Ti(SO4)2·2H2O (P21/c) | r²SCAN+rVV10 shifted to the HSE06 gap | photon energy at which the direct absorption coefficient reaches 1 μm⁻¹: 4.17 eV | theoretical optical absorption onset relative to Eg: 0.05 eV | photon energy at which the direct absorption coefficient reaches 10 μm⁻¹: 4.37 eV | coefficient of direct absorption for 589 nm light: 0.00 per μm | maximum theoretical PV efficiency for a 0.5-micrometer-thick absorber (direct absorption only): 0.0 %
Fe1 In2 O4 (I41/amd) | r²SCAN+U | Curie–Weiss temperature: -34 K